substitutional Cu at a top-layer Al site of the Al-terminated θ-CuAl2(001) surface | rev-vdW-DF2 | signed vertical distance of Cu above the clean slab's top atoms -0.32 Å | off-center displacement of Cu 0.43 Å | minimum Cu–Al interatomic distance 2.45 Å | Cu–Cu separation to the closest copper atom 2.47 Å | partial charge on Cu from Bader analysis -0.81 e | largest host-lattice atomic displacement u_max 0.45 Å
Cu in place of one Co atom 1.9 Å below the Co/Si-terminated CoSi2(110) surface | rev-vdW-DF2 | signed vertical distance of Cu above the clean slab's top atoms -1.92 Å | off-center displacement of Cu 0.01 Å | minimum Cu–Si interatomic distance 2.36 Å | partial charge on Cu from Bader analysis -0.72 e | largest host-lattice atomic displacement u_max 0.22 Å
Al(111) slab with a single Cu-for-Al substitution at 2.4 Å depth | rev-vdW-DF2 | signed vertical distance of Cu above the clean slab's top atoms -2.41 Å | off-center displacement of Cu 0.02 Å | minimum Cu–Al interatomic distance 2.78 Å | partial charge on Cu from Bader analysis -0.72 e | largest host-lattice atomic displacement u_max 0.05 Å
Cu in place of one Si atom 4.5 Å below the Si-terminated hexagonal MoSi2(10-11) surface | rev-vdW-DF2 | signed vertical distance of Cu above the clean slab's top atoms -4.57 Å | off-center displacement of Cu 0.05 Å | minimum Cu–Si interatomic distance 2.46 Å | minimum Cu–Mo interatomic distance 2.63 Å | partial charge on Cu from Bader analysis -0.22 e | largest host-lattice atomic displacement u_max 0.13 Å
one copper atom substituting for nickel in the uppermost plane of the nickel-terminated (100) face of delta-Ni2Si, axes b < a < c | rev-vdW-DF2 | signed vertical distance of Cu above the clean slab's top atoms 0.07 Å | off-center displacement of Cu 0.08 Å | minimum Cu–Si interatomic distance 2.37 Å | minimum Cu–Ni interatomic distance 2.49 Å | partial charge on Cu from Bader analysis -0.01 e | largest host-lattice atomic displacement u_max 0.09 Å
Cu in place of one Al atom in the top plane of the Al/Ru-terminated RuAl(110) surface | rev-vdW-DF2 | signed vertical distance of Cu above the clean slab's top atoms 0.04 Å | off-center displacement of Cu 0.04 Å | minimum Cu–Ru interatomic distance 2.58 Å | minimum Cu–Al interatomic distance 2.95 Å | partial charge on Cu from Bader analysis -0.02 e | largest host-lattice atomic displacement u_max 0.06 Å
single Cu-for-Si substitution in the terminating Si plane of TaSi2(10-12) | rev-vdW-DF2 (remark: metastable, as a structure with a displaced host atom lies lower) | signed vertical distance of Cu above the clean slab's top atoms 0.03 Å | off-center displacement of Cu 0.13 Å | minimum Cu–Si interatomic distance 2.51 Å | minimum Cu–Ta interatomic distance 2.64 Å | partial charge on Cu from Bader analysis -0.32 e | largest host-lattice atomic displacement u_max 0.06 Å
Al/Ir-terminated IrAl(110) with one outermost Al atom replaced by Cu | rev-vdW-DF2 | signed vertical distance of Cu above the clean slab's top atoms 0.02 Å | off-center displacement of Cu 0.02 Å | minimum Cu–Ir interatomic distance 2.64 Å | minimum Cu–Al interatomic distance 2.97 Å | partial charge on Cu from Bader analysis 0.18 e | largest host-lattice atomic displacement u_max 0.06 Å
Al/Rh-terminated RhAl(110) with one outermost Al atom replaced by Cu | rev-vdW-DF2 | signed vertical distance of Cu above the clean slab's top atoms -0.01 Å | off-center displacement of Cu 0.01 Å | minimum Cu–Rh interatomic distance 2.63 Å | minimum Cu–Al interatomic distance 2.91 Å | partial charge on Cu from Bader analysis 0.05 e | largest host-lattice atomic displacement u_max 0.08 Å
one Cu-for-Sc substitution 2.6 Å deep in ScSi(010) with Sc termination, axes c < a < b | rev-vdW-DF2 | signed vertical distance of Cu above the clean slab's top atoms -3.05 Å | off-center displacement of Cu 0.72 Å | minimum Cu–Si interatomic distance 2.43 Å | minimum Cu–Sc interatomic distance 2.91 Å | partial charge on Cu from Bader analysis -0.19 e | largest host-lattice atomic displacement u_max 0.13 Å
Cu substituting for one Si atom in the top layer of the Co/Si-terminated CoSi(100) surface | rev-vdW-DF2 | signed vertical distance of Cu above the clean slab's top atoms 0.08 Å | off-center displacement of Cu 0.13 Å | minimum Cu–Co interatomic distance 2.45 Å | minimum Cu–Si interatomic distance 2.54 Å | partial charge on Cu from Bader analysis -0.02 e | largest host-lattice atomic displacement u_max 0.12 Å
substitutional Cu on the Ta site 3.7 Å below the N-terminated ε-TaN(10-11) surface | rev-vdW-DF2 | signed vertical distance of Cu above the clean slab's top atoms -3.51 Å | off-center displacement of Cu 0.26 Å | minimum Cu–N interatomic distance 2.12 Å | partial charge on Cu from Bader analysis 0.63 e | largest host-lattice atomic displacement u_max 0.29 Å